First-principles data

formation of 2 O* from surface-bound O2 on the (0001) facet of Ru with C2H5 already adsorbed at an areal density of 5.9 nm⁻², periodic surface cell of 1.02 square nanometres by RPBE//rev-vdW-DF2 (remark: no saddle was found on the path) → height of the proposed path's energy maximum above the individually adsorbed products 3.96 eV
Si2H6* → SiH3SiH2* + H* on Si-terminated C54-TiSi2(111) with preadsorbed N(CH3)2 at 3.7 nm⁻², periodic surface cell of 1.36 square nanometres by RPBE//rev-vdW-DF2 (remark: the layer rearranges into a higher form than its reference, and a lower one may exist; the barrier may be far too high, as the top wasn't joined to the reactant; no saddle, as the path falls straight to the products) → height of the proposed path's energy maximum above the individually adsorbed products 1.37 eV, apparent activation energy along the proposed path, relative to the reactant in the gas phase 2.00 eV